First-principles data

1. aminated (001) surface of monoclinic HfO2 with 3.8 bridging NH2 and 3.8 bridging OH groups per nm², N atom (in C8H25HfN4; bonded to 2 C and Hf; one of 3 alike) of reacted Hf(NMe2)4 (turned into C8H25HfN4 (with H from the slab, on N and O)), surface coverage 0.95 nm⁻²: r2SCAN ΔSCF on r2SCAN+rVV10 geometries (remark: its lab check passed, but had no case like this; the surface is metastable, as it has a lower form; other products may be lower) BE(N 1s) relative to E_vac of the surface prior to adsorption (single-line experimental calibration) 402.06 eV
2. boron-doped diamond (Fd-3m, 3.12% of C sites substituted, 5.5×10²¹ cm⁻³), regularly spaced neutral dopants, constrained to the pristine r2SCAN cell, no SO coupling: LAK on r2SCAN geometries (remark: not checked against measurements) doping-induced valence band edge shift (aligned at the host cores) 0.413 eV, unfolded spectral weight of the valence band maximum 94 %, atom-projected weight of B at the valence band edge EV 6.2 %, doping-induced conduction band edge shift (aligned at the host cores) 0.263 eV, unfolded spectral weight of the conduction band minimum 98 %, B character at the bottom of the conduction band 2.2 %
3. the aqueous reaction H2O2 + [SiF3(SiH2BH3)]⁻ → H2O + [SiF3(OSiH2BH3)]⁻, undissociated molecules at 1 mol/L in pure water, no explicit solvent: ωB97M-V/C-PCM//B3LYP-D4 (remark: checked against only a few measurements) ΔrG(25 °C) -526.0 kJ/mol
4. substitutional Mg at the Mo site 1.2 Å below the Si-terminated (10-11) surface of hexagonal MoSi2, off-site relaxation of Mg: rev-vdW-DF2 z(Mg) − z(top atoms of clean surface) -0.16 Å, Mg offset from the lattice site 1.12 Å, nearest-neighbor Mg–Si distance 2.67 Å, nearest-neighbor Mg–Mo distance 3.17 Å, AIM atomic charge q_Mg 1.42 e, maximum displacement of the host atoms 0.37 Å
5. the aqueous equilibrium [Hf(OH)6]²⁻ + C9H7NO ⇌ [Hf(C9H6NO)(OH)5]²⁻ + H2O, ligand, in any protonation state: 8-hydroxyquinolinate: r2SCAN-D4/SMD//B3LYP-D4 with 12 explicit outer waters (remark: not checked against measurements, and ωB97M-V/SMD's mean absolute error on binding constants is 2.5 log units; a structure keeps a stray imaginary mode) log10 equilibrium constant (25 °C) 8.2
6. non-crystalline In-Zn oxide of metal composition In:Zn = 5:1, In atom (bonded to 6 O; 3.32 Å from the defect) at an O vacancy with one H 2.1 Å away (charge -1; as H on metal; the missing O was bonded to 3 In; the metals nearest to the vacant site are In at 1.7 Å, In at 1.8 Å, In at 2.2 Å, In at 3.6 Å and In at 3.9 Å): LAK on r2SCAN geometries (remark: such values missed their lab check, which had only other elements; a learned potential made the glass; the structure isn't a minimum in HSE06; metals trap two of the electrons, and in HSE06 such forms are almost never as stable as charge +1) nuclear quadrupole interaction constant C_Q(¹¹⁵In) 276 MHz
7. non-crystalline Ga-Zn oxide of metal composition Ga:Zn = 2:1, O atom (of a hydroxyl; neighbours Ga at 1.85 Å (which has 4 O), Ga at 1.90 Å (4 O); H at 0.996 Å; 1.0 Å from the defect) at interstitial H (charge -1; as a hydroxyl; nearest metals Ga at 2.4 Å, Ga at 2.4 Å, Ga at 2.6 Å, Ga at 2.9 Å and Ga at 3.0 Å): HSE06 ΔSCF on r2SCAN geometries (remark: a learned potential made the glass; metals trap two of the electrons; includes a lasting rearrangement of the glass; without the cell's charged background, about 0.2 eV higher per unit of positive charge) ΔBE(O 1s) relative to the O mean in the defect-free film 1.66 eV
8. reaction Ru(cod)(CO)3* → Ru(CO)3* + cod* on Ru(0001) precovered with 1.3 cod per nm², 1.59 nm² cell, cod: 1,5-cyclooctadiene: harmonic transition-state theory on r2SCAN+rVV10//rev-vdW-DF2 (remark: the same calculation in rev-vdW-DF2 missed its lab check on clean surfaces' barriers; only an estimate, as no saddle converged; may be too fast, as any rise to the separated fragments isn't counted) log10 γ (reaction probability per gas-phase collision with the surface, no blocking by the layer, 300 °C) 0.0
9. Zn2SiO4 (amorphous), reaction Si-O + CH3OH → Si-OCH3 + H-O of one molecule with one Si-O bond, at a representative 1.65 Å Si–O bond, with the attacked Si coordinated by 4 O, and the leaving O by 1 Si and 2 Zn at 90° and 161° to that bond: PBE0-D3(BJ) on r2SCAN+rVV10 geometries (remark: the same calculation in r2SCAN+rVV10 missed its lab check on reaction energies; a learned potential made the glass; other bonds change too; the search is unsure in glasses with a metal; the attacked bond doesn't fully break; includes a lasting rearrangement of the glass) ΔE_rxn (vs. free molecule + empty glass, negative = favourable) 1.95 eV
10. MgO (magnesium oxide), pair made of a vacancy on the Mg sublattice and substitutional N on the O site, charge +1, spin 1, about Cs symmetry, nucleus: O with 5 Mg at 1.98 to 2.07 Å, 2.54 Å from the atom with the most spin, mean of 2 alike: DFT-HSE06 local p-channel spin population (PAW-sphere projection) 0.046 electrons
11. amorphous In-Ga-Zn oxide (In:Ga:Zn = 3:1:2), O atom (bonded to 1 In and 3 Zn; 3.48 Å from the defect) at an O vacancy with one H 3.3 Å away (charge -1; as H on metal; the missing O was bonded to 3 In and 1 Zn; the metals nearest to the vacant site are In at 1.7 Å, In at 2.1 Å, In at 2.5 Å, In at 2.7 Å and Zn at 3.7 Å): HSE06 on r2SCAN geometries (remark: such values missed their lab check; a learned potential made the glass; it may ionize in a larger cell; metals trap two of the electrons, and in HSE06 such forms are almost never as stable as charge +1) C_Q(¹⁷O) 2.50 MHz
12. reaction Rh(MeCp)(chd)* + H* → Rh(chd)* + MeCpH* on Rh(111) precovered with 10.2 H per nm², 1.57 nm² cell, MeCpH: 1-methylcyclopentadiene, chd: 1,3-cyclohexadiene: RPBE//rev-vdW-DF2 (remark: the path may rise further; the barrier may be too low, as DFT didn't follow the whole path; only an estimate, as no saddle converged) activation barrier with respect to the separately adsorbed reactants 0.66 eV
13. ZrF4 (β polymorph), (100) surface, ligand transfer F* + SiCl4 → Cl* + SiFCl3, which hands Cl to a top Zr atom (originally bonded to 6 F; already with 1 Cl in place of as many F), cell area 1.54 nm²: rev-vdW-DF2//r2SCAN+rVV10 (remark: not checked against measurements) ΔE_ads before reaction (negative if bound) -0.35 eV, reaction energy ΔE = E(separated products) − E(separated reactants) 0.09 eV, energy of reaction from the isolated reactants to the adsorbed products, without desorption -0.19 eV, desorption energy of the volatile product 0.28 eV
14. gaseous CrBr, name: chromium monobromide: binary-encounter-Bethe (BEB) theory on Hartree-Fock orbitals with an ωB97M-V threshold (remark: not checked against measurements) total EI cross section (200 eV) 6.47 Å², total EI cross section (500 eV) 3.86 Å², total EI cross section (1000 eV) 2.37 Å²
15. silicon oxycarbide (amorphous, 9 at% C, 0 at% H, model formula Si42C10O64), reaction Si-C + HCl → Si-Cl + H-C of one molecule with one Si-C bond, at one 1.97 Å bond picked for a low transition state, with the attacked Si bonded to 2 O and 2 C, and the leaving C to 4 Si at angles of 84°, 104° and 129° to the bond, at the transition state: r2SCAN+rVV10 (remark: the glass is a bond-switching model) net atomic charge on the attacked Si (Bader) 2.98 e, partial charge (Bader) on the leaving C -2.37 e, net Bader charge on the reacting molecule's Cl -0.61 e, partial charge (Bader) on the transferred H 0.24 e
16. Zn4SeS3 (P-43m, cubic), Au interstitial, chemically ordered alloy: DFT-HSE06 (remark: a lower state may be missing; a further charge may be stable; this method missed its lab check) upper limit of the stable charge-state range 1 e, minimum stable charge state -1 e
17. NiSi(010) (Pnma, b < a and b < c) with 14.2 O atoms per nm² adsorbed on the clean surface, removal of one surface atom as NiO(g), cell area 1.13 nm²: r2SCAN+rVV10 (remark: not checked against measurements; a rebuilt layer, which a real surface needn't reach; an upper bound; the starting surface has a lower form) ΔE_rem (minimum over sites found, any ligands supplied by the surface) 8.16 eV
18. reaction NH* + O* → OH* + N* on Si-terminated CoSi2(111) precovered with 9.9 N per nm², A = 1.12 nm²: r2SCAN+rVV10//rev-vdW-DF2 (remark: the same calculation in rev-vdW-DF2 missed its lab check on clean surfaces' barriers; the surface itself rearranges; the program warned about an electronic state; the layer rearranges into a higher form than its reference, and a lower one may exist; may include a further rebuilding of the surface) ΔETS relative to the clean surface (gas-phase reference for both) -2.87 eV
19. rutile tin dioxide, substitutional Mn on the Sn site, charge 0, spin 3/2, about D2h symmetry, nucleus: Sn with 6 O at 2.05 to 2.09 Å, 3.67 Å from the atom with the most spin, mean of 4 alike: r2SCAN on HSE06 geometries integrated spin magnetization in the atom's Voronoi volume 0.001 electrons
20. beta-Si3N4 (0001) surface bearing 6.0 OH and 6.0 NH per nm², etch step (*N)2(*NH)SiF + HF(g) + NH3(g) → (*N)2SiF2···*NH2 + NH3(g) (HF adding across the Si-N back bond (to *NH), with NH3 as the proton's relay), cell area 1.50 nm²: transition-state theory on RPBE//r2SCAN+rVV10 (remark: r2SCAN+rVV10 missed its lab check on barriers; a lower path may exist; the surface is metastable, as it has a lower form) log10 of the first-order rate constant in s⁻¹ for reaction of the adsorbed reactant at 25 °C -19.7, log10 of the first-order rate constant in s⁻¹ for reaction of the adsorbed reactant at 250 °C -5.9, log10 of the first-order rate constant in s⁻¹ for reaction of the adsorbed reactant at 600 °C 1.5
21. Si(100)-(2×1):H with one H bonded to each Si of every dimer, band of the C-H stretch of CH2 bonded to C and N (the highest in wavenumber of 4 such; one mode per cell) at the reacting site after the step Si-H* + Hf(NEt2)4 → Si-Hf(NEt2)3* + HNEt2, simulation cell of 1.2 nm²: rev-vdW-DF2 (remark: the product may have lower forms) average interatomic distance in the bonds that stretch 1.103 Å
22. a-In2O3, In atom (bonded to 5 O; 3.30 Å from the defect) at an O vacancy holding two H (charge 0; as two H on metals; the missing O was bonded to 4 In; nearest metals In at 2.1 Å, In at 2.2 Å, In at 2.4 Å, In at 2.9 Å and In at 3.9 Å): DFT-r2SCAN (remark: not checked against measurements; a learned potential made the glass; with the core hole its sign may differ) initial-state contribution to the In 1s binding energy shift from the average over In atoms in the defect-free film -0.02 eV, initial-state In 1s core-level binding energy shift relative to the same atom in the defect-free structure 0.09 eV
23. O vacancy with added F near the amorphous HfO2/amorphous Al2O3 interface, depth in a-HfO2 = 5.5 Å, relative to interface 1: DFT-HSE06 (remark: one site in one model; a lower structure may be missing; includes a wider rearrangement of the stack; not checked against measurements) ΔE_pass relative to F2 molecules, EF at mid-gap of a-HfO2 (negative = exothermic) -4.39 eV, ΔE_pass for HF → passivated defect + 1/2 H2, EF at midgap of a-HfO2 (negative = exothermic) -1.48 eV
24. α-Al2O3 with a hydroxylated (0001) facet carrying terminal OH at 5.1 nm⁻² and bridged OH at 5.1 nm⁻², surface O atom (bonded to 3 Al; 2.5 Å below the adsorbate-free surface's top heavy atom) beside intact adsorbed aniline, surface coverage 0.73 nm⁻²: PBEsol ΔSCF on r2SCAN+rVV10 geometries (remark: at best metastable, as a reacted form is lower; a bond of the surface opens) BE(O 1s) relative to E_vac of the surface prior to adsorption (single-line experimental calibration) 535.88 eV, O 1s chemical shift referenced to the substrate's own O 1s line -0.63 eV